Calculations on the (10-10) surface plane of LiTa2S6 [P-31m] with r2SCAN+D4 yield a work function of 5.79 eV.
Calculations on LiHgGaS3 [C222_1] with DFT-HSE06 yield a computed band gap of 2.44 eV.
Calculations on Ni20As17Te8 [P-3m1] with DFT-r2SCAN yield a net magnetic moment of 0.00 μB/atom.
Calculations on Na2BaPb2TeSe3 [R3m] with r2SCAN+rVV10 yield a density of 5.82 g/cm³, an energy above competing phases of 21 meV/atom and a cohesive energy of 3.55 eV/atom.
With DFT-HSE06, we obtain for La8FeGa3V4O24 [P-1] a computed band gap of 2.12 eV.
Calculations on Ni2In-type CaF2 [P6_3/mmc] with DFT-r2SCAN yield a density of 3.60 g/cm³ and an energy above competing phases of 191 meV/atom. As measured, CaF2 (Fm-3m) has a density of 3.18 g/cm³ (natural).
With r2SCAN+rVV10, we obtain for the (10-13) surface plane of CaTe [P6_3/mmc] a surface energy of 0.70 J/m2.
With DFT-r2SCAN, we obtain for Cs2CaF4 [I4/mmm] a shear modulus of 17 GPa and a Young's modulus of 43 GPa.